First-principles data

N vacancy with added 2 F near the interface of Al2O3 on GaN(0001), 1.5 Å into the GaN from its (0001) gallium-face interface with Al2O3 (interface 1)
functional: HSE
remark: one site in one model; the defect moves or rebonds away from this site; includes a wider rearrangement of the stack; not checked against measurements
E_pass (vs. F2 molecules, EF at GaN midgap, exothermic if negative): -6.70 eV
passivation reaction energy (negative if exothermic) from 2 HF, releasing H2 (Fermi level at mid-gap of GaN): -0.89 eV

H-covered GaP(001)-2×2, reaction In(CH3)3(g) + H* → In(CH3)2* + CH4(g) (exchange with a surface group; the molecule's C atom bonds to the surface group's H atom, and the rest of the molecule stays on the surface) at a surface P atom, one H per dimer, 1.18 nm² cell
functional: HSE06-D3(BJ)//r2SCAN+rVV10
remark: not checked against measurements
barrier height referenced to the adsorbed state: 0.87 eV
ΔE‡ measured from the infinitely separated reactants: -0.27 eV
reverse barrier height with respect to the products in their adsorbed state: 1.75 eV
effective energy barrier including the desorption step (largest climb from any state to any later state): 0.87 eV

amorphous SiO2 with 2.1 OSiMe3 and 2.1 OH per nm², etch step (*O)3Si(OH) + H2O(g) → (*O)2Si(OH)2 + *OH (H2O breaking the Si-O back bond), at the Si that starts bonded to O at 1.60, O at 1.61, O at 1.62 and O at 1.65 Å, whose 1.65 Å bond breaks, 1.45 nm² cell
functional: transition-state theory on rev-vdW-DF2//r2SCAN+rVV10
remark: r2SCAN+rVV10 missed its lab check on barriers; a higher saddle may lie on the way; one patch of a glass that a learned potential made; one site of one small amorphous model
log₁₀[r(1 Torr, 25 °C)/s⁻¹] for reaction from the gas phase (r per free site): -14.3
log₁₀[r(1 Torr, 250 °C)/s⁻¹] for reaction from the gas phase (r per free site): -7.4
log₁₀[r(1 Torr, 600 °C)/s⁻¹] for reaction from the gas phase (r per free site): -3.6
log10 of the rate constant in s⁻¹ for reaction from the adsorbed state at 25 °C: -11.6
log10 of the rate constant in s⁻¹ for reaction from the adsorbed state at 250 °C: -1.5
log10 of the rate constant in s⁻¹ for reaction from the adsorbed state at 600 °C: 3.9

hexagonal NbN (P-6m2), vacancy-mediated Co diffusion, substituting for N, as a complex with a vacant N site
functional: r²SCAN
Bader charge on Co in the most stable configuration: -1.23 e
μ(Co) in the lowest-energy state: 0.0 Bohr magnetons
defect relaxation volume in the ground state: 9.5 Å³
minimum Co-N distance in the ground state: 2.08 angstrom
minimum Co-Nb distance in the ground state: 2.22 angstrom

orthorhombic Ni2Si (Pnma), (010) surface plane, axes: 5.0 × 3.7 × 7.0 Å
functional: r2SCAN+rVV10//rev-vdW-DF2
remark: not checked against measurements
surface energy: 2.5 J m⁻²

elementary step SiHOC(CH3)(CHC(CH3)(O))* → SiOC(CH3)(CHC(CH3)(O))* + H* over the Mo(110) slab
functional: rev-vdW-DF2
remark: this method missed its lab check
forward activation barrier from the adsorbed reactant: 0.33 eV

amorphous In-Ga-Zn-O (In:Ga:Zn = 2:1:1), In atom (neighbours O at 2.08, 2.17, 2.23 and 2.24 Å; H at 1.87 Å; nearest metal Zn at 3.32 Å; 1.87 Å from the defect) at an O vacancy holding one H (charge +1; as H on metal; the missing O was bonded to 2 In and 1 Ga; nearest metals In at 2.1 Å, In at 2.4 Å, Zn at 2.6 Å, Ga at 2.7 Å and Zn at 3.1 Å)
functional: HSE06 ΔSCF on r2SCAN geometries
remark: not checked against measurements; a learned potential made the glass; without the cell's charged background, about 0.2 eV higher per unit of positive charge
EB(In 3d) − ⟨EB(In 3d, defect-free film)⟩: 0.37 eV

acetic acid adsorbed on a free monolayer of MoS2, molecular adsorbate, areal density 0.72 nm⁻²
functional: ωB97M-V//r2SCAN+rVV10
remark: not checked against measurements
adsorption energy E_ads (negative = exothermic): -0.35 eV

O-site vacancy in 2:1 In:Zn amorphous oxide (cation atomic ratio), mean over samples, EF = E_CBM, vs. ½O2
functional: r²SCAN
remark: a learned potential made the glass; not checked against measurements
defect formation energy at the lowest-energy site, q = +2: 1.15 eV
defect formation energy at the lowest-energy site, q = 0: 2.49 eV

tetragonal GeSi3 (P-4m2), P dopant on a Ge site, atomically ordered alloy
functional: DD-RSH-CAM + a hydrogenic model with r2SCAN's band mass
remark: this method missed its lab check
(+/0) donor level above the valence band: 0.87 eV
(+/0) donor level below the conduction band: 0.03 eV

gaseous InMe2(PH3), name: dimethyl(phosphine)indium
functional: PBE0-D3(BJ)//ωB97X-D3(BJ)
remark: not checked against measurements
vertical ionization energy: 6.12 eV
adiabatic ionization potential: 5.23 eV
vertical EA: 0.51 eV
EA_ad (anion is a loosely bound fragment complex): 1.02 eV
negative-ion vertical detachment energy (ion made up of loosely held fragments): 1.47 eV

Ga2O3 in the amorphous phase, O atom (bonded to 3 Ga; 2.44 Å from the defect) at interstitial H (charge -1; as a hydroxyl; nearest metals Ga at 2.5 Å, Ga at 2.6 Å, Ga at 2.6 Å, Ga at 2.7 Å and Ga at 3.0 Å)
functional: LAK on r2SCAN geometries
remark: such values missed their lab check; a learned potential made the glass; metals trap two of the electrons, and in HSE06 such forms are almost never as stable as charge +1
¹⁷O quadrupolar coupling constant C_Q: 4.55 MHz

amorphous InGaZnO4 bearing 6.9 OH groups per square nanometer, C atom (bonded to 3 H and N; one of 6 alike) of intact adsorbed HfCp(NMe2)3, adsorbate coverage of 0.86 per nm²
functional: HSE06 ΔSCF on r2SCAN+rVV10 geometries
remark: not checked against measurements; one small patch, and a learned potential made the glass; the surface is metastable, as it has a lower form
XPS C 1s chemical shift referenced to C bonded to 3 H and one N in gaseous tris(dimethylamido)cyclopentadienylhafnium: -0.33 eV

adlayer of Cp on Sc/Si-terminated ScSi(010) (axes c < a < b), periodic surface cell of 1.16 square nanometres
functional: rev-vdW-DF2
work function of the adsorbate-covered surface at 3.4 per nm²: 3.81 eV
q_Bader per adsorbate (average, 3.4 nm⁻²): -0.68 e
work function of the adsorbate-covered surface at 4.3 per nm²: 4.35 eV
q_Bader per adsorbate (average, 4.3 nm⁻²): -0.66 e
work function of the adsorbate-covered surface at 5.2 per nm²: 4.53 eV
q_Bader per adsorbate (average, 5.2 nm⁻²): -0.62 e

borophosphosilicate glass with three B and two P to 14 Si (modelled as Si28B6P4O75), one Ar atom, at one cell's bottleneck, in a ring of 5 Si, 1 B, 1 P and 7 O atoms, centred 2.24 Å from the nearest atom of the undisturbed glass, closest contact Ar to B 2.65 Å
functional: r2SCAN on r2SCAN+rVV10 geometries
remark: not checked against measurements; the glass is a bond-switching model
permeation barrier (highest point on the lowest-barrier path through the glass, relative to the free gas): 1.10 eV
migration energy Em (deepest site to the peak of the lowest-barrier path across the glass): 1.14 eV

β-Si3N4(0001) with 6.0 OH and 6.0 NH per nm², reaction O-H* + HfCp2Cl2 → O-Hf(C5H5)Cl2* + CpH (HfCp2Cl2 = dichlorobis(cyclopentadienyl)hafnium), 1.50 nm² cell, gas at 10 Pa
functional: transition-state theory on HSE06-D3(BJ)//r2SCAN+rVV10
remark: r2SCAN+rVV10 missed its lab check on sticking probabilities; the slab has a lower form; with estimated vibrations
common logarithm of the net per-site reaction rate in s⁻¹ at 150 °C, competition from other reactions ignored: -11.1
common logarithm of the net per-site reaction rate in s⁻¹ at 250 °C, competition from other reactions ignored: -9.2
common logarithm of the net per-site reaction rate in s⁻¹ at 350 °C, competition from other reactions ignored: -7.9
common logarithm of the net per-site reaction rate in s⁻¹ at 450 °C, competition from other reactions ignored: -6.9

Zn2SiO4 glass, reaction Si-O + H2O → Si-OH + H-O of one molecule with one Si-O bond, at a 1.62 Å scissile bond chosen as representative, where the attacked silicon has 4 O ligands and the leaving oxygen binds 1 Si and 2 Zn at 120° and 141° to the bond
functional: r2SCAN on r2SCAN+rVV10 geometries
remark: the same calculation in r2SCAN+rVV10 missed its lab check on reaction energies; a learned potential made the glass; other bonds change too; the search is unsure in glasses with a metal; the attacked bond doesn't fully break
product-state energy with the free molecule plus empty glass as the zero of energy (negative = more stable): 0.54 eV

S-loss channel forming OsS2⁻ in DEA to gaseous OsS3
functional: B2GP-PLYP-D3(BJ)//ωB97X-D3(BJ)
remark: not checked against measurements; includes a large, rough spin-orbit shift
0 K thermochemical threshold energy: 2.53 eV

In-Ga-O in the amorphous phase (In:Ga at. ratio 1:5), O atom (bonded to 3 Ga; 3.19 Å from the defect) at interstitial H (charge -1; as a hydroxyl; nearest metals Ga at 2.6 Å, Ga at 2.6 Å, In at 2.8 Å, Ga at 3.1 Å and Ga at 3.1 Å)
functional: r²SCAN
remark: such values missed their lab check; a learned potential made the glass; metals trap two of the electrons, and in HSE06 such forms are almost never as stable as charge +1
¹⁷O quadrupolar coupling constant C_Q: 5.25 MHz
quadrupole asymmetry parameter η: 0.15

SiH2N(C(CH3)(NCH3))(CH3)(ads) on Co(0001)
functional: optB88-vdW//rev-vdW-DF2
remark: the same calculation in rev-vdW-DF2 missed its lab check
formation energy relative to CH4(g), NH3(g), SiH4(g) and H2(g): 1.82 eV

the gas-phase reaction NCCHO → NCCO + H
functional: rev-vdW-DF2//PBE0-D3(BJ)
remark: not checked against measurements
enthalpy change for the reaction at 298 K: 362.7 kJ mol⁻¹

the reaction AlH(CH3)2Br* + TiBr3* → Al(CH3)2Br* + TiHBr3* on Al-terminated γ-TiAl(110)
functional: r2SCAN+rVV10//rev-vdW-DF2
remark: the same calculation in rev-vdW-DF2 missed its lab check; a bond is so stretched that an adsorbate may be little more than its pieces; the energy of spin polarization is rev-vdW-DF2's; close to its periodic image, so may depend on the cell's size; the barrier may be far too high, as the path may not begin at the reactant's lowest pose; only an estimate, as no saddle converged; the slab's lower magnetic state isn't used
activation energy Ea (reference: reactants adsorbed separately): 0.51 eV

bare C54-TiSi2(001), surface Ti atom (bonded to 8 Si, and to Cl of the adsorbate; 0.1 Å above the adsorbate-free surface's top heavy atom) beside reacted SiMe3Cl (split into C3H9Si (on Si and Ti) and Cl (on Ti)), coverage 0.64 per nm²
functional: RPBE ΔSCF on r2SCAN+rVV10 geometries
remark: its lab check passed, but had no case like this; the thin slab distorts; the surface is metastable, as it has a lower form; its calibration, in a metal, may not carry over; other products may be lower
Ti 2p3/2 binding energy (referenced to the Fermi level, calibrated to one measured line): 454.26 eV

[Co(H2O)6]²⁺ + CH4N2O ⇌ [Co(CH4N2O)(H2O)5]²⁺ + H2O in water, ligand, in any protonation state: urea
functional: ωB97M-V/C-PCM//B3LYP-D4 with no outer waters
remark: the same calculation in ωB97M-V/SMD missed its lab check
common logarithm of the equilibrium binding constant at 25 °C: 1.8